Simulation summary

r²SCAN+SOC run on triclinic C14H18N2O4S (P-1) finished: valence-band spin splitting = 0.00 meV, linear-in-k valence-band spin-splitting parameter = 0.00 eV Å, magnitude of the conduction-band spin splitting = 0.00 meV, spin-splitting coefficient αCB = 0.00 eV Å
r²SCAN+SOC run on monoclinic V2AgNaO4F4 (P2/c) finished: valence-band spin splitting = 0.00 meV, linear-in-k valence-band spin-splitting parameter = 0.00 eV Å, magnitude of the conduction-band spin splitting = 0.00 meV, spin-splitting coefficient αCB = 0.00 eV Å
r²SCAN+SOC run on orthorhombic Na2RbAs (Pmmn) finished: valence-band spin splitting = 0.00 meV, linear-in-k valence-band spin-splitting parameter = 0.00 eV Å, magnitude of the conduction-band spin splitting = 0.00 meV, spin-splitting coefficient αCB = 0.00 eV Å
r²SCAN+SOC run on tetragonal AgCsBrCl (P4/nmm) finished: valence-band spin splitting = 0.00 meV, linear-in-k valence-band spin-splitting parameter = 0.00 eV Å, magnitude of the conduction-band spin splitting = 0.00 meV, spin-splitting coefficient αCB = 0.00 eV Å
r²SCAN+SOC run on trigonal TlNaSO4 (P31c) finished: valence-band spin splitting = 1 meV, magnitude of the conduction-band spin splitting = 0.00 meV, spin-splitting coefficient αCB = 0.07 eV Å
r²SCAN+SOC run on orthorhombic Cs8P2S (Immm) finished: valence-band spin splitting = 0.00 meV, linear-in-k valence-band spin-splitting parameter = 0.00 eV Å, magnitude of the conduction-band spin splitting = 0.00 meV, spin-splitting coefficient αCB = 0.00 eV Å
r²SCAN+SOC run on monoclinic Pd2CaF6 (C2/c) finished: valence-band spin splitting = 0.00 meV, linear-in-k valence-band spin-splitting parameter = 0.00 eV Å, magnitude of the conduction-band spin splitting = 0.00 meV, spin-splitting coefficient αCB = 0.00 eV Å
r²SCAN+SOC run on rhombohedral RbIF2 (R-3m) finished: valence-band spin splitting = 0.00 meV, linear-in-k valence-band spin-splitting parameter = 0.00 eV Å, magnitude of the conduction-band spin splitting = 0.00 meV, spin-splitting coefficient αCB = 0.00 eV Å
r²SCAN+SOC run on tetragonal AuLaOSe (P4bm) finished: valence-band spin splitting = 8 meV, linear-in-k valence-band spin-splitting parameter = 0.18 eV Å, magnitude of the conduction-band spin splitting = 0.00 meV, spin-splitting coefficient αCB = 0.16 eV Å
r²SCAN+SOC run on As2SeS2 (R-3m) finished: valence-band spin splitting = 0.00 meV, linear-in-k valence-band spin-splitting parameter = 0.00 eV Å, CB split-off energy = 0.26 eV, magnitude of the conduction-band spin splitting = 0.00 meV, spin-splitting coefficient αCB = 0.00 eV Å
r²SCAN+SOC run on C26H37ClO6SSi (P1) finished: valence-band spin splitting = 0.00 meV, magnitude of the conduction-band spin splitting = 0.00 meV
r²SCAN+SOC run on triclinic C14H13ClO4 (P-1) finished: valence-band spin splitting = 0.00 meV, linear-in-k valence-band spin-splitting parameter = 0.00 eV Å, magnitude of the conduction-band spin splitting = 0.00 meV, spin-splitting coefficient αCB = 0.00 eV Å
r²SCAN+SOC run on triclinic C14H17NO2S3 (P-1) finished: valence-band spin splitting = 0.00 meV, linear-in-k valence-band spin-splitting parameter = 0.00 eV Å, magnitude of the conduction-band spin splitting = 0.00 meV, spin-splitting coefficient αCB = 0.00 eV Å
r²SCAN+SOC run on monoclinic vanadium trifluoride oxide (VOF3) (P21/c) finished: valence-band spin splitting = 0.00 meV, linear-in-k valence-band spin-splitting parameter = 0.00 eV Å, magnitude of the conduction-band spin splitting = 0.00 meV, spin-splitting coefficient αCB = 0.00 eV Å
r²SCAN+SOC run on monoclinic Bi3Sr6Sb (P21/c) finished: valence-band spin splitting = 0.00 meV, linear-in-k valence-band spin-splitting parameter = 0.00 eV Å, magnitude of the conduction-band spin splitting = 0.00 meV, spin-splitting coefficient αCB = 0.00 eV Å
r²SCAN+SOC run on Ba5Re3O15(NO3) (P63cm) finished: valence-band spin splitting = 0.00 meV, magnitude of the conduction-band spin splitting = 0.00 meV